Within r²SCAN+rVV10, a (101)-oriented AlLiGeSe4 surface [I222, orthorhombic] is found to have a surface energy of 0.21 J/m^2.
a (010)-oriented caesium nitrite surface [Cmcm, orthorhombic] was studied in r²SCAN+rVV10, where its surface energy equals 0.19 J/m^2.
a (110)-oriented AlLiGeO4 surface [Imma, orthorhombic] was studied in r2SCAN (remark: may be polar), where its surface energy equals 1.58 J/m^2.
a (001)-oriented SrCsGe2 surface [Pmmn, orthorhombic] was studied in PBE, where its surface energy equals 0.04 J/m^2.